Computed values

YCo2Si2 (space group I4/mmm), Fe substituting for Co, 25% Fe by PBEsol -> near-Fermi-level density of states (DOS, window half-width ≈ 0.4 eV) 0.570 states/eV per atom
orthorhombic AgPdPtMg (space group Pmmm), point defect V_Ag (q = 0), 32-atom cell by HISS -> near-Fermi-level density of states (DOS, window half-width ≈ 0.4 eV) 0.266 states/eV per atom
anti-CdI2-type Ta2C, point defect Ga_Ta, 16.7% Ga by WC -> near-Fermi-level density of states (DOS, window half-width ≈ 0.4 eV) 0.388 states/eV per atom
trigonal Cu2GeSe3 (space group P31m), point defect Bi_Ge, 1 in 6 by r2SCAN -> near-Fermi-level density of states (DOS, window half-width ≈ 0.4 eV) 0.383 states/eV per atom